DFT results

BaPdAs2 (space group Cmcm) by DFT (r2SCAN) -> crystal density 6.92 g/cm3, cohesion energy 3.89 eV per atom, electronic density of states at the Fermi level N(EF) 0.299 per eV per atom
Ca8CoBi3N3 (201) surface (space group P4/mmm) by r2SCAN+rVV10 -> surface formation energy 1.1 J m⁻²
ErYO2(SeO4) (space group Cc) by r2SCAN+rVV10 -> formation energy from the elements -2.6 eV per atom
RhGe4 (space group P3121) by anisotropic Eliashberg theory in r2SCAN -> superconducting transition temperature from anisotropic Eliashberg theory with the r2SCAN functional 2.3 K [experimental value: superconducting temperature 2.5 K (hexagonal)]
Ba2Sr4PbBiON (space group Pmmm) by r2SCAN+rVV10 -> crystal density 6.01 g/cm3, signed distance to the hull of all other phases (positive above) 39 meV per atom, cohesion energy 3.91 eV per atom, electronic density of states at the Fermi level N(EF) 0.00 per eV per atom
LaBiZnO4 (space group Pca21) by r2SCAN+rVV10 -> crystal density 7.37 g/cm3, signed distance to the hull of all other phases (positive above) 136 meV per atom, cohesion energy 5.02 eV per atom
ZnTaN2 (space group Pmmn) by DFT (r2SCAN) -> magnetic moment per atom 0.0 Bohr magnetons per atom
Nb3O7 (space group I4/mmm) by DFT (r2SCAN) -> formation energy from the elements -2.9 eV per atom
CuPdTe3 (space group C2/m) by r2SCAN+rVV10 -> crystal density 7.60 g/cm3, signed distance to the hull of all other phases (positive above) 112 meV per atom, cohesion energy 3.34 eV per atom, electronic density of states at the Fermi level N(EF) 0.43 per eV per atom
La3Ni2IrO9 (space group C2/c) by r2SCAN+U -> E(lowest non-altermagnetic order) − E(lowest altermagnetic order) -0.2 meV per magnetic atom
InGaSe2 (space group R3m) by r2SCAN+rVV10 -> theoretical bandgap 0.9 eV
BaZnO (space group I4/mmm) by DFT (r2SCAN) -> cell volume per atom 23 Å³/atom
Ta2OsC (10-11) surface (space group P63/mmc) by DFT (r2SCAN) -> surface formation energy 2.4 J m⁻²
Ba5Zr2P3 (space group P21/c) by DFT (r2SCAN) -> cell volume per atom 41 Å³/atom
Co2Ga3 (space group P4) by DFT (r2SCAN) -> maximum on-site magnetic moment 1.97 Bohr magnetons, magnetization 0.00 T, absolute value of the spin polarization at EF 0.00 %, min(E_non-FM) − EFM -5 meV per magnetic atom
CeMnCl6 (space group P2/c) by hybrid DFT (HSE06) -> HSE06-calculated average altermagnetic (AM) splitting of opposite-spin bands 0.018 eV
dilanthanum trisulfide (space group R-3c) by r2SCAN+rVV10 -> formation energy from the elements -2.4 eV per atom [experimental value: La2S3 (phase not stated): formation enthalpy -289 kcal/mol (298 K)]
Ta(CN2)N (space group P-6m2) by r2SCAN+rVV10 -> crystal density 5.84 g/cm3, cohesion energy 6.56 eV per atom, electronic density of states at the Fermi level N(EF) 0.174 per eV per atom
CaBe4CN2 (space group P-3m1) by DFT (r2SCAN) -> shear modulus of elasticity 100 GPa, Young's modulus E 251 GPa
LaMoN3 (space group Ama2) by a fit to the RPA's screening (on r2SCAN's bands) -> inverse screening length 1.44 Å⁻¹
niobium triselenide (space group P21/m), no spin by r2SCAN+rVV10 -> crystal density 6.26 g/cm3, cohesion energy 4.52 eV per atom, electronic density of states at the Fermi level N(EF) 0.178 per eV per atom [experimental value: NbSe3 (monoclinic, Pm): density 6.406 g/cm³]
Mn5Ga3Ge2 (space group Cmcm) by DFT (r2SCAN) -> compression modulus 64 GPa
LaSmSiO5 (space group P-1) by DFT (r2SCAN) -> crystal density 5.89 g/cm3, signed distance to the hull of all other phases (positive above) 40 meV per atom [experimental value: LaSmSiO5 (P21/c): density 6.1 g/cm³ (solid solution)]
Zn2InPTe2 (space group Imm2) by r2SCAN+rVV10 -> shear modulus of elasticity 27 GPa, Young's modulus E 71 GPa